Calculated properties

Ag4Cr (space group P-1) was studied in DFT-PBEsol, where its mean density of states in a window of roughly ±0.4 eV centred on EF equals 0.449 states/eV per atom and its maximum spin magnetic moment on a single atom equals 3.670 Bohr magnetons. Within hybrid DFT (HSE06), As4B2GaIn (space group P1) (+1.5% biaxial strain in (001), no Poisson relaxation) is found to have a computed energy gap of 0.8 eV. Within DFT (r2SCAN), NpNi2Si2 (space group I4/mmm) (+1.5% biaxial strain in the (110) plane) is found to have a mean density of states in a window of roughly ±0.4 eV centred on EF of 0.916 states/eV per atom and a degree of spin polarisation around EF of -5.24 %. MgIn2Se2S2 (space group C2) was studied in DFT-PBEsol, where its E_f equals -0.8 eV per atom.